Simulation summary

Within HSE06 on r²SCAN geometries, an O atom (bonded to 1 In, 1 Ga and 1 Zn at 1.80 to 2.18 Å) in InGaZnO4 in the amorphous state (defect-free, quenched sample 1) (remark: such values missed their lab check; a learned potential made the glass) is found to have a ¹⁷O C_Q of 4.79 MHz.